First-principles data

[r2SCAN+rVV10] bare W(110), reaction C4H11Si* → C4H9* + H2Si* at a full inhibitor layer of butylsilane (bound by SiH3(nBu) → SiC4H11* + ½ H2; 4.7 per nm²), 1.48 nm² cell (remark: this method missed its lab check on layers' densities and losses; a higher saddle may lie on the way): Ea = 2.19 eV